DFT results

compound  case  theory  remark  vacancy binding energy, Eb, with a neighbouring Pd vacancy (positive if attractive) [eV]
tin in place of an palladium atom in amorphous Pd₈₀Si₂₀  mean over sites  PBEsol on r2SCAN geometries  not checked against measurements; a learned potential made the glass; some hops differ from the host atom's; sites were chosen for an easy hop of the host's atom  0.24